Formula	Symmetry	System	Theory	Remark	Result
diamond (C)	-	substitutional As impurity (As(C)), with the pure elements as reservoirs	rev-vdW-DF2 with HSE06 band edges	not converged with the cell's size; not checked against measurements	formation energy with the Fermi level at midgap 8.71 eV; most stable charge state with the Fermi level at midgap 1 e
diamond cubic Si	No. 227	substitutional In impurity (In(Si)), in its lowest form at each charge	r2SCAN	-	lowest eigenvalue of the elastic dipole tensor in charge state 0 (positive for lattice expansion) 2.1 eV; second-largest principal component of the elastic dipole tensor for charge state 0 (positive if the defect expands the lattice) 9.6 eV; maximum eigenvalue of the elastic dipole tensor P_ij for q = 0 (positive = expansive) 9.6 eV
pristine Ir(111)	-	surface Ir atom (bonded to 9 Ir, and to B of the adsorbate; 0.1 Å above the adsorbate-free surface's top heavy atom) beside reacted BH3 (split into BH (on Ir) and 2 × H (on Ir)), coverage 0.98 per nm²	PBEsol ΔSCF on r²SCAN+rVV10 geometries	its lab check passed, but had no case like this; other products may be lower	E_B(Ir 4f7/2) (E_F = 0, calibrated to one experimental line) 60.40 eV; Ir 4f7/2 chemical shift referenced to the substrate's own Ir 4f7/2 line -0.41 eV
acid dissociation [Nb(C4H4O6)(OH)3(H2O)] ⇌ [NbO(C4H4O6)(OH)2]⁻ + H2O + H⁺ in aqueous solution	-	ligand, in any protonation state: L-tartrate	DLPNO-CCSD(T)/CBS//B3LYP-D4 plus ωB97M-V/SMD solvation with no outer waters and a literature proton hydration energy	the same calculation in ωB97M-V/SMD missed its lab check; the method's mean absolute error on like measurements is 4.4 log units	pK_a at 25 °C -2.3
an adlayer of Me-amd on Ni/Si-terminated NiSi(111)	-	1.54 nm² cell, Me-amd: N,N'-dimethylacetamidinate	r²SCAN+rVV10//rev-vdW-DF2	not checked against measurements; the surface itself rearranges; a forced packing, past saturation	mean formation energy per adsorbate at 5.2 per nm², referenced to CH4(g), NH3(g) and H2(g) 5.11 eV
non-crystalline HfO2 with 6.7 surface OH groups per square nanometer	-	reaction O-H* + Hf(MeCp)2Me2 → O-Hf(MeCp)2Me* + CH4 (Hf(MeCp)2Me2 = dimethylbis(methylcyclopentadienyl)hafnium) at a full inhibitor layer of bis(dimethylamino)dimethylsilane (bound by SiMe2(NMe2)2 + H* → SiC4H12N* + C2H7N; 1.7 per nm²), 1.19 nm² cell	HSE06-D3(BJ)//r²SCAN+rVV10	not checked against measurements; one patch of a glass that a learned potential made	saddle-point energy relative to the isolated reactants 0.96 eV; change in transition-state energy on inhibition, inhibited minus uninhibited, most favourable site on each surface 1.58 eV; reaction energy with the products still adsorbed, referenced to the separated reactants -1.66 eV; reaction energy from the separated reactants to the separated products -1.36 eV
ZrCp(NMe2)3 adsorbed on fluorinated α-Al2O3(0001), with 15.3 bridging F per nm²	-	coverage 0.73 per nm², intact	r²SCAN+rVV10	-	total Bader charge summed over the adsorbate atoms, net of nuclear charge 0.04 e; adsorption-induced vacuum level shift 0.00 eV
La in place of Hf paired with a vacancy of O at the head-to-tail 90° domain wall on (011) in polar orthorhombic (Pca21) HfO2	-	a twin that exchanges b and c, by the operation (a,c,b), charge +1, defect at (0.5, 0, 0.5) and (0.25, -0.25, 0.75) of the non-polar parent's cell, 3-fold O site, one defect per 74 Å² of wall	r²SCAN on r²SCAN+rVV10 geometries	not checked against measurements; the periodic cell distorts the wall's potential step; uncorrected for its images' field, which can attract the wall	magnitude of the defect energy difference between the two domains 0.279 eV
pristine Mo(110)	-	Hf atom (bonded to 4 Br, and to 4 Mo of the surface) of intact adsorbed HfBr4, coverage 0.89 per nm²	r²SCAN ΔSCF on r²SCAN+rVV10 geometries	its lab check passed, but had no case like this; partly dissociated, with a bond stretched by over 18%; its calibration, in a metal, may not carry over; less sure for a transition metal in a compound	E_B(Hf 4f7/2) (E_F = 0, calibrated to one experimental line) 15.21 eV
gas-phase Lu(OH)2⁺ production via e⁻ + Lu(OH)3 → Lu(OH)2⁺ + OH + 2e⁻	-	-	PBE0-D3(BJ)//ωB97X-D3(BJ)	not checked against measurements	thermodynamic threshold (T = 0 K) 11.04 eV
the gas-phase dissociation AlCpH2⁺ → AlCpH⁺ + H	-	-	ωB97M-V//ωB97X-D3(BJ)	not checked against measurements	reaction energy for dissociation at 0 K 0.40 eV
monoclinic ZnGaInO4	No. 10	H-O pair (H(i)–O(i)), Ga and Zn ordered in rows, charge +1, C1 symmetry, atom: the defect's H, with 1 O as neighbours	r2SCAN	-	on-site IFC along the stiffest principal axis (rest of the lattice fixed) 37.9 eV/Å²; on-site force constant along the intermediate principal axis (all other atoms fixed) 3.94 eV/Å²; minimum principal value of the onsite force-constant tensor Φ_ii (all other atoms clamped) 3.19 eV/Å²; ΔZPE (H − D, harmonic approximation) 91 meV
bare Ru(0001) surface	-	reaction Hf(NMe2)4 → Hf(NMe2)3* + NMe2* (Hf(NMe2)4 = tetrakis(dimethylamido)hafnium) at a full inhibitor layer of hexafluoroacetylacetone (enol) (bound by Hhfac → C5HO2F6* + ½ H2; 2.5 per nm²), 1.57 nm² cell, gas at 10 Pa	transition-state theory on r²SCAN+rVV10	not checked against measurements; an unconfirmed saddle; the inhibitors move aside, over an unknown barrier; the product can fall back, so it assumes a further step that takes 1 s; with estimated vibrations	log10 of the net rate per site in s⁻¹ at 150 °C, ignoring competing reactions -20.1; log10 of the net rate per site in s⁻¹ at 250 °C, ignoring competing reactions -19.9; log10 of the net rate per site in s⁻¹ at 350 °C, ignoring competing reactions -19.9
an isolated pair of neutral Mn and Sb atoms	-	lowest electronic state found, spin-unrestricted	scalar-relativistic r²SCAN	-	number of spin-up minus spin-down electrons with the atoms 1.6 Å apart 6
gas-phase dissociative ionization e⁻ + Si(CH2SiMe3)Cl3 → SiCl3⁺ + CH2SiMe3 + 2 e⁻	-	-	r²SCAN-D4//ωB97X-D3(BJ)	not checked against measurements	thermodynamic threshold (T = 0 K) 11.69 eV
isolated neutral Co–Tc atom pair	-	lowest electronic state found, head-on collision, by centre-of-mass energy	scalar-relativistic MP2	not checked against measurements; far from CCSD(T), as second order isn't enough	distance of closest approach at 10 eV 1.339 Å